Calculated properties

We ran r2SCAN+rVV10 on TiN(100) [Fm-3m] deposited on NbBO4(110) [I41/amd] (remark: this method failed a lab check: work of separation) and found that its work of separation is 0.987 J m-2.
When CaO2H2(0001) [P-3m1] deposited on AgGaTe2(101) [I-42d] is calculated with r2SCAN+rVV10, the work of separation is 0.186 J m-2, the shortest nearest-neighbour distance across the interface is 2.73 Å and the interface dipole potential step ΔV is -0.308 eV.
When InSb(110) [F-43m] deposited on BN(0001) [P63/mmc] is calculated with r2SCAN+rVV10, the work of separation is 0.211 J m-2, the shortest nearest-neighbour distance across the interface is 3.60 Å and the interface dipole potential step ΔV is 0.207 eV.
When Th3N4(0001) [R-3m] deposited on CdSiAs2(110) [I-42d] is calculated with r2SCAN+rVV10, the work of separation is 1.07 J m-2, the shortest nearest-neighbour distance across the interface is 1.72 Å and the interface dipole potential step ΔV is -1.01 eV.